FePt4Ni4 (I4/mmm), (110) surface, 11.1 Å film / WC / DOS within ~0.2 eV of E_F: 1.047 states/eV per atom / spin polarization near the Fermi level: -48.62 % / largest local spin magnetic moment μ_spin: 2.970 Bohr magnetons
Ga₄NPAs₂ (Amm2, #38), As-site Te, 1 in every 8 substituted / HSE06 / calculated ε(lowest unoccupied) − ε(highest occupied): 0.000 eV
Ca₃Pt₈In (R3m, #160), In-site Sn, 1 in every 4 substituted / r2SCAN / cell length a: 5.394 Å / cell length c: 26.38 Å / ⟨d_NN⟩ (dopant site, 16-fold coordination): 3.193 Å / volume change per atom: 0.087 %
(100) PbCdSnTe₃ surface (Imm2, #44), film thickness 8.8 Å / r2SCAN / mean nearest-neighbour distance: 2.886 Å / vertical distance between the film's topmost and bottommost nuclei: 7.333 Å / min. internuclear distance: 2.780 Å
YPd9In2 (P4/mmm), Ag substituting for Pd (site 4 of 4), 1 in 18 / HSE12s / DOS within ~0.4 eV of E_F: 0.294 states/eV per atom
YZr₂N₃ (I4/mmm, #139) / r2SCAN / cell length a: 3.311 Å / cell length c: 14.01 Å / ρ: 6.774 g/cm³ / mean nearest-neighbour distance: 2.284 Å / min. internuclear distance: 2.256 Å
rock salt HoSb / PBEsol / calculated E_gap: 0.00 eV
(010) Bi₂S₂Se surface (Immm, #71), film thickness 13.8 Å / revTPSS / E_vac − E_VBM: 5.33 eV
(110) Ag₂PdSnF₈ surface (P1̄, #2), film thickness 3.7 Å / vdW-DF2 / E_vac − E_VBM: 6.97 eV
TaWReS₆, isolated sheet / r²SCAN+rVV10 / E_vac − E_VBM: 5.90 eV
Cu₂Pd₄AuSn (Amm2, #38) / PBEsol / DOS within ~0.4 eV of E_F: 0.364 states/eV per atom / mixing energy relative to Cu₆AuSn and Pd₆AuSn in the P6̄m2 structure: -85.37 meV per atom
Mg2PtSn (P4/mmm) / r2SCAN / calculated E_gap: 0.00 eV
Li₇TaO₆ (R3, #146), Li-site Al (site 1 of 3), 1 in every 14 substituted / PBEsol / net spin magnetic moment per cell: 2 Bohr magnetons
(100) PtSi₂ surface (Pnnm, #58), film thickness 11.3 Å / HSE12+SOC / calculated E_gap: 0.00 eV
PtTa₂Se₆ (C2/m, #12) / HSE06+D3(BJ) (remark: doubtful: it includes the strain energy of another functional's geometry) / formation energy: -0.78 eV atom⁻¹
Pd₁₂CuSb₃ (P4/mmm, #123), neutral Pd monovacancy (site 5 of 5), 32-site supercell / r2SCAN / DOS within ~0.4 eV of E_F: 0.505 states/eV per atom
(101) Sc₃CuAl₂ surface (P4/mmm, #123), film thickness 6.1 Å / r2SCAN / specific surface energy: 1.51 J/m^2
Nb₂TiSiC₄ (P3m1, #156), Nb-site vanadium (site 2 of 2), 1 in every 8 substituted / PBEsol / DOS within ~0.4 eV of E_F: 0.415 states/eV per atom
Ru₂CoAl₃ (I4/mmm, #139) / PBEsol+SOC / DOS within ~0.4 eV of E_F: 0.716 states/eV per atom
LiScAuAl (F4̄3m, #216) / PET-OMat-S (machine-learned potential) / isotropic shear modulus μ (Hill approximation): 54.04 GPa / isotropic Young's modulus in the Voigt–Reuss–Hill (VRH) scheme: 135.5 GPa / elastic stiffness constant C11: 135.6 GPa / elastic stiffness constant C12: 69.72 GPa / elastic stiffness constant C44: 75.35 GPa / polycrystalline Poisson's ratio ν (Hill average): 0.254
(112̄0) BeZn₃S₂Se₂ surface (R3m, #160), film thickness 3.8 Å / r2SCAN / specific surface energy: 0.37 J/m^2
Ca₂Au₃InGa₄ (P4̄m2, #115), Ga-site Cd (site 1 of 3), 25% Cd doping / TM / DOS within ~0.4 eV of E_F: 0.416 states/eV per atom
Zr₅CN₄ (Immm, #71) / AM05 / DOS within ~0.2 eV of E_F: 0.314 states/eV per atom
ZnInGa, (001)-oriented slab, thickness t ≈ 12 Å (ordered-cell indices) / HSE03 / E_vac − E_F: 4.05 eV
Ba₂AuSb (P4/mmm, #123), Ba-site La, 1 in every 16 substituted / r²SCAN+SOC (remark: doubtful: it includes the strain energy of another functional's geometry) / substitution energy E_sub: -0.16 eV
Y₂ScTe₂ (P4/mbm, #127), Y-site Hf, 1 in every 12 substituted / AM05 / DOS within ~0.4 eV of E_F: 0.960 states/eV per atom
(112̄0) Rb₂KAs surface (P6₃/mmc, #194), film thickness 14.6 Å / LDA (remark: doubtful: it includes the strain energy of another functional's geometry) / specific surface energy: 0.31 J/m^2
(112̄0) ordered Cs₀.₈K₀.₂H surface (R3̄m, #166), film thickness 4.3 Å / HSE06 / specific surface energy: 0.17 J/m^2
La₃Pt₄Ge₂ (C2/m, #12), neutral La monovacancy (site 1 of 2), 27-site supercell / PBEsol (remark: doubtful: the cell's symmetry or starting geometry may have kept it from a lower structure) / DOS within ~0.4 eV of E_F: 0.664 states/eV per atom
Ba₅Sr₄Mg (P4/mmm, #123) / PBEsol / calculated E_gap: 0.00 eV
PbFAt, Pb-site Ge in a sheet, 1 in every 8 substituted / r2SCAN (remark: doubtful) / electron affinity χ: 4.23 eV
In₆Ga₂Se₇S (P3m1, #156), neutral native In interstitial, supercell size: 48 atoms, reference: pure elements / PBEsol+D3 (remark: doubtful: it includes the strain energy of another functional's geometry) / defect formation enthalpy ΔH_f: 0.95 eV